formula; symmetry; system; functional; remark; result
AlN (aluminum nitride); -; complex of carbon substituting for nitrogen and the hydrogen interstitial (C_{N}–Hᵢ), charge +4, C1 symmetry, local vibrational mode: the 3rd highest of 4, a bend or wag of H across its bond to C; DFT (r2SCAN); the structure may be metastable in r2SCAN; "KE(defect H)/KE(mode) 0.84; KE(defect C)/KE(mode) 0.10; fractional contribution to the kinetic energy of the mode from one nitrogen atom located 1.64 Å from the defect carbon 0.05; inclination to the c axis of the motion of the hydrogen atom in the defect 89 degrees"
MgO; Fm-3m; N on O's site next to Na on Mg's site, charge +4, Cs symmetry, local vibrational mode: the 3rd highest of 3; DFT (r2SCAN); -; "KE(defect N)/KE(mode) 0.54; fractional contribution to the mode's kinetic energy from the larger contributor of 2 oxygen atoms 1.43 Å from the defect's nitrogen 0.08; fraction of the mode's kinetic energy on an O atom 1.43 Å from the defect's N (smaller fraction of 2 such atoms) 0.08; fractional contribution to the kinetic energy of the mode from one oxygen atom located 1.47 Å from the defect nitrogen 0.08; higher of the kinetic energy distribution (KED) fractions for the 2 magnesium atoms 2.16 Å from the defect's nitrogen 0.02; squared amplitude of the normalised mass-weighted eigenvector on a Mg atom 2.16 Å from the defect N, smaller of 2 such values 0.02"
zinc-blende GaAs; F-43m; C on As's site next to Ga on As's site, charge -1, Cs symmetry, local vibrational mode: the highest of 3; DFT (r2SCAN); "the structure may be metastable in r2SCAN; may depend on the cell's size and k-points"; "KE(defect C)/KE(mode) 0.93; fraction of the mode's kinetic energy on a Ga atom 2.02 Å from the defect's C atom 0.04; vibration angle of the defect's C atom from a ⟨110⟩ direction 7 degrees"
wurtzite GaN; P63mc; Ge on Ga's site next to Mg on Ga's site, charge 0, C1 symmetry, local vibrational mode: the 3rd highest of 4, in a phonon gap; DFT (r2SCAN); -; "KE(defect Mg)/KE(mode) 0.41; squared amplitude of the normalised mass-weighted eigenvector on a nearby Ga atom (highest value among 3 such atoms) 0.09; fraction of the mode's kinetic energy on a nearby Ga atom (2nd largest contribution among 3 such atoms) 0.08; fractional contribution to the kinetic energy of the mode from one nitrogen atom located 2.02 Å from the defect magnesium 0.04; modal KE fraction (nearby Ga, 3rd highest value of 3) 0.03; fractional contribution to the mode kinetic energy from a Ge atom in the neighbourhood of the defect 0.02"
zinc-blende Si₀.₅Ge₀.₅; F4̄3m; complex of phosphorus substituting for germanium and the oxygen interstitial (P_{Ge}–Oᵢ), an ordered alloy, charge -1, C2v symmetry, local vibrational mode: the 7th highest of 8, in a phonon gap; DFT (r2SCAN); -; "KE(defect P)/KE(mode) 0.49; higher of the kinetic energy distribution (KED) fractions for the 2 silicon atoms 1.72 Å from the defect's oxygen 0.10; squared amplitude of the normalised mass-weighted eigenvector on a Si atom 1.72 Å from the defect O, smaller of 2 such values 0.10; KE(defect O)/KE(mode) 0.03; vibration angle of the defect's P atom from a ⟨110⟩ direction 1 degrees"
quartz-type germanium dioxide; -; complex of a germanium-site vacancy and the hydrogen interstitial (V_{Ge}–Hᵢ), charge -1, C1 symmetry, local vibrational mode: the highest of 5, mainly a stretch of O-H; DFT (r2SCAN); -; "KE(defect H)/KE(mode) 0.93; fractional contribution to the kinetic energy of the mode from one oxygen atom located 1.02 Å from the defect hydrogen 0.06; inclination to the c axis of the motion of the hydrogen atom in the defect 85 degrees"
InP (indium phosphide); -; complex of carbon substituting for phosphorus and silicon substituting for indium (C_{P}–Si_{In}), charge 0, C3v symmetry, local vibrational mode: the 4th highest of 6 found about its light atoms; DFT (r2SCAN); "further local modes may be missing; may lie within the host's longitudinal optical band"; "KE(defect Si)/KE(mode) 0.35; fraction of the mode's kinetic energy on a P atom 2.37 Å from the defect's Si atom (largest fraction among 3 such atoms) 0.18; 2nd largest fractional contribution to the mode kinetic energy among the 3 P neighbours 2.37 Å away from the Si of the defect 0.12; KE(defect C)/KE(mode) 0.08; 3rd highest kinetic energy distribution (KED) fraction among the 3 phosphorus atoms 2.37 Å from the defect's silicon 0.08; vibration angle of the defect's Si atom from a ⟨111⟩ direction 17 degrees"
wurtzite ZnO; P63mc; Cu on Zn's site next to interstitial Li, charge 0, Cs symmetry, local vibrational mode: the 6th highest of 7, mostly of atoms other than the defect's Li, in a phonon gap; DFT (r2SCAN); -; "fractional contribution to the mode's kinetic energy from the larger contributor of 2 oxygen atoms 1.85 Å from the defect's lithium 0.30; fraction of the mode's kinetic energy on an O atom 1.85 Å from the defect's Li (smaller fraction of 2 such atoms) 0.23; higher of the kinetic energy distribution (KED) fractions for the 2 zinc atoms 2.43 Å from the defect's lithium 0.12; squared amplitude of the normalised mass-weighted eigenvector on a Zn atom 2.43 Å from the defect Li, smaller of 2 such values 0.09; KE(defect Li)/KE(mode) 0.05; fractional contribution to the mode kinetic energy from a Zn atom in the neighbourhood of the defect 0.03"
HfO₂ (hafnium oxide); Pca2₁; complex of titanium substituting for hafnium and a native oxygen interstitial (Ti_{Hf}–Oᵢ), charge +2, at a 3-fold site of O, C1 symmetry, local vibrational mode: the 2nd highest of 2, mainly a stretch of O-O; DFT (r2SCAN); -; "mode kinetic-energy fraction on the defect's O with the larger nearest O-O separation 0.49; fractional contribution to the kinetic energy of the mode from one oxygen atom located 1.48 Å from the defect oxygen 0.48"
hexagonal lanthanum oxide; -; complex of aluminum substituting for lanthanum and zirconium substituting for lanthanum (Al_{La}–Zr_{La}), charge -1, C1 symmetry, local vibrational mode: the highest of 4 found about its light atoms, mainly a stretch of O-Al; DFT (r2SCAN); -; "fractional contribution to the kinetic energy of the mode from one oxygen atom located 1.77 Å from the defect aluminum 0.56; KE(defect Al)/KE(mode) 0.37; fractional contribution to the kinetic energy of the mode from one oxygen atom located 1.82 Å from the defect aluminum 0.03; fractional contribution to the kinetic energy of the mode from one oxygen atom located 1.78 Å from the defect aluminum 0.02; inclination to the c axis of the motion of the aluminum atom in the defect 87 degrees"
2H-tungsten diselenide; -; complex of tantalum substituting for tungsten and the hydrogen interstitial (Ta_{W}–Hᵢ), 2H polytype, at the measured lattice, charge 0, C2v symmetry, local vibrational mode: the 2nd highest of 3; DFT (r2SCAN); -; "KE(defect H)/KE(mode) 1; inclination to the c axis of the motion of the hydrogen atom in the defect 90 degrees"
baddeleyite (zirconia); -; complex of nitrogen substituting for oxygen and yttrium substituting for zirconium (N_{O}–Y_{Zr}), charge +3, at a 3-fold site of O, C1 symmetry, local vibrational mode: the highest of 2; DFT (r2SCAN); -; "KE(defect N)/KE(mode) 0.61; fractional contribution to the kinetic energy of the mode from one oxygen atom located 1.35 Å from the defect nitrogen 0.26; fractional contribution to the kinetic energy of the mode from one oxygen atom located 1.37 Å from the defect nitrogen 0.13"
ordered Hf₀.₅Zr₀.₅O₂; Pc; complex of nitrogen substituting for oxygen and yttrium substituting for zirconium (N_{O}–Y_{Zr}), polar orthorhombic phase, Hf and Zr in alternate (001) planes, charge +1, at a 3-fold site of O, C1 symmetry, local vibrational mode: the only one, mainly a stretch of O-N; DFT (r2SCAN); -; "KE(defect N)/KE(mode) 0.56; fractional contribution to the kinetic energy of the mode from one oxygen atom located 1.38 Å from the defect nitrogen 0.43"
4H-silicon carbide; -; complex of boron substituting for silicon and scandium substituting for silicon (B_{Si}–Sc_{Si}), 4H polytype, charge -1, Cs symmetry, local vibrational mode: the 3rd highest of 4, in a phonon gap; DFT (r2SCAN); -; "higher of the kinetic energy distribution (KED) fractions for the 2 carbon atoms 1.74 Å from the defect's boron 0.38; squared amplitude of the normalised mass-weighted eigenvector on a C atom 1.74 Å from the defect B, smaller of 2 such values 0.22; KE(defect B)/KE(mode) 0.18"
C; Fd-3m; interstitial C next to interstitial C, charge -1, C1 symmetry, local vibrational mode: the 5th highest of 9 found about its light atoms; DFT (r2SCAN); -; "modal kinetic energy fraction (one C at 1.43 Å from the defect C) 0.21; squared mass-weighted eigenvector weight on the defect's C having the shorter C-C nearest-neighbor distance 0.12; modal kinetic energy fraction (one C at 1.40 Å from the defect C) 0.12; modal kinetic energy fraction (one C at 1.28 Å from the defect C) 0.08; modal kinetic energy fraction (one C at 1.36 Å from the defect C) 0.05; mode kinetic-energy fraction on the defect's C with the larger nearest C-C separation 0.03"